With transition-state theory on r2SCAN+rVV10, we obtain for the etch step Cl2(g) → Cl (on a further Si) + Cl (on a further Si), with the surface's Si-Si and Si-Si parted, and Si-H formed (the first reaction of Cl2 near the Si-Si back bond of (*Si)SiCl3; once the site has reacted with 2 HCl) on Si(111) covered by 1 ML H (one per top Si atom) (lateral cell area of 1.15 nm²) (remark: this method missed its lab check on barriers; another bond may react more easily) a base-10 logarithm of the forward rate per unoccupied site in s⁻¹, from the gas at 1 Torr, 25 °C of -5.3, a base-10 logarithm of the forward rate per unoccupied site in s⁻¹, from the gas at 1 Torr, 250 °C of -1.6, a base-10 logarithm of the forward rate per unoccupied site in s⁻¹, from the gas at 1 Torr, 600 °C of 0.5, a log10 of the kinetic constant in s⁻¹ for the adsorbed molecule passing over the barrier at 25 °C of 0.4, a log10 of the kinetic constant in s⁻¹ for the adsorbed molecule passing over the barrier at 250 °C of 5.5 and a log10 of the kinetic constant in s⁻¹ for the adsorbed molecule passing over the barrier at 600 °C of 8.3.
With transition-state theory on RPBE//r2SCAN+rVV10, we obtain for the reaction O-Si(OMe)3* + H2O → O-Si(OH)(OMe)2* + MeOH (co-reactant's ligand exchange; following O-H* + Si(OMe)4 → O-Si(OMe)3* + MeOH; the grafted Si is bonded to one O of the surface) on amorphous SiO2 surface with an OH density of 4.1 nm⁻² (1.45 nm² slab cell) (remark: r2SCAN+rVV10 missed its lab check on barriers; a higher saddle may lie on the way; one patch of a glass that a learned potential made) a log10 of the rate in s⁻¹ per unoccupied site for gas-phase reactant at 1 Torr crossing the barrier at 100 °C of -14.6, a log10 of the rate in s⁻¹ per unoccupied site for gas-phase reactant at 1 Torr crossing the barrier at 200 °C of -11.4, a log10 of the rate in s⁻¹ per unoccupied site for gas-phase reactant at 1 Torr crossing the barrier at 300 °C of -9.2 and a log10 of the rate in s⁻¹ per unoccupied site for gas-phase reactant at 1 Torr crossing the barrier at 400 °C of -7.7.
With transition-state theory on rev-vdW-DF2//r2SCAN+rVV10, we obtain for the etch step (*Ge)GeF3 + HF(g) → *GeH + GeF4(g) (HF breaking the last Ge-Ge back bond; once the site has reacted with 2 F2) on Ge(110), with one F on each top Ge atom (1.36 nm² cell) (remark: r2SCAN+rVV10 missed its lab check on barriers) a log10 of the forward rate per vacant site (s⁻¹) from the gas at a reactant partial pressure of 1 Torr and 25 °C of -26.1, a log10 of the forward rate per vacant site (s⁻¹) from the gas at a reactant partial pressure of 1 Torr and 250 °C of -13.7, a log10 of the forward rate per vacant site (s⁻¹) from the gas at a reactant partial pressure of 1 Torr and 600 °C of -7.0, a log base 10 of the per-second reaction rate constant of the adsorbed species at 25 °C of -19.6 and a log base 10 of the per-second reaction rate constant of the adsorbed species at 250 °C of -6.2.